Simulation summary

* KB3S5 (space group P1): r²SCAN electronic contribution to the dielectric constant from r2SCAN 4.18